At the DFT (r2SCAN) level, cubic Hf3N4 (I-43d) (remark: signs depend on the cell's orientation) shows an e14 coefficient of -1.08 C/m2.
At the r2SCAN+rVV10 and r2SCAN level, HgBeTe2 (Cm, no. 8) (remark: signs depend on the cell's orientation) shows an e31 coefficient of -0.02 C/m2, an e32 coefficient of -0.13 C/m2, an e33 coefficient of 0.08 C/m2 and an e35 coefficient of -0.12 C/m2.
At the r2SCAN+rVV10 and r2SCAN level, AgZnInSe<sub>3</sub> (Cm) (remark: signs depend on the cell's orientation) shows an e11 coefficient of 0.22 C/m2, an e12 coefficient of -0.03 C/m2, an e13 coefficient of -0.13 C/m2, an e15 coefficient of -0.09 C/m2, an e24 coefficient of 0.09 C/m2 and an e26 coefficient of -0.03 C/m2.
According to r2SCAN+rVV10 and r2SCAN, SiTe (C2) (remark: signs depend on the cell's orientation) has an e14 coefficient of 0.04 C/m2, an e16 coefficient of -0.28 C/m2, an e21 coefficient of -0.41 C/m2, an e22 coefficient of -0.51 C/m2, an e23 coefficient of -0.10 C/m2 and an e25 coefficient of 0.02 C/m2.
According to r2SCAN+rVV10 and r2SCAN, CH3NH3AsO2·H2O (P21) (remark: signs depend on the cell's orientation) has an e34 coefficient of -0.02 C/m2 and an e36 coefficient of 0.02 C/m2.
At the DFT (r2SCAN) level, Ca2ScAlSe5 (Cmc21, no. 36) (remark: signs depend on the cell's orientation) shows an e15 coefficient of 0.30 C/m2, an e24 coefficient of 0.13 C/m2, an e31 coefficient of 0.42 C/m2, an e32 coefficient of 0.17 C/m2 and an e33 coefficient of 0.85 C/m2.
According to r2SCAN+rVV10 and r2SCAN, Ag3TaTe2Se2 (Cmm2) (remark: signs depend on the cell's orientation) has an e15 coefficient of -0.08 C/m2, an e24 coefficient of 0.09 C/m2, an e31 coefficient of -0.04 C/m2, an e32 coefficient of 0.09 C/m2 and an e33 coefficient of 0.04 C/m2.
According to DFT (r2SCAN), InGeF<sub>7</sub> (P2<sub>1</sub>) (remark: signs depend on the cell's orientation) has an e14 coefficient of 0.07 C/m2, an e16 coefficient of -0.31 C/m2, an e21 coefficient of 0.06 C/m2, an e22 coefficient of 0.02 C/m2, an e23 coefficient of 0.08 C/m2 and an e25 coefficient of 0.00 C/m2.